{"compound": "amorphous MoO3 with 4.1 OH/nm² (model of the native oxide on Mo)", "system": "inhibitor layer of pyridine (bound by pyridine → C5H4N* + H*), surface cell area 1.46 nm², 0.7 molecules nm⁻²", "method": "r²SCAN+rVV10", "remark": "its electronic state is in doubt; one patch of a glass that a learned potential made; sensitive to the site; some protons have moved; this layer may not form", "mean length of the C-O bonds to the surface [Å]": 1.29, "mean Bader charge of a molecule's largest adsorbed fragment [e]": 1.45, "change in the cell's dipole moment from the uninhibited surface (positive if its positive end points outward) [e Å]": 0.88}
{"compound": "amorphous HfO2 with 6.7 OH per nm²", "system": "full inhibitor layer of 3-hexyne (bound by hexyne + H* → C6H11*), 1.19 nm² cell, 2.5 molecules per nm²", "method": "r²SCAN+rVV10", "remark": "one patch of a glass that a learned potential made; this layer may not form", "mean length of the C-O bonds to the surface [Å]": 1.35, "mean Bader charge of a molecule's largest adsorbed fragment [e]": 0.60, "change in the cell's dipole moment from the uninhibited surface (positive if its positive end points outward) [e Å]": 0.13}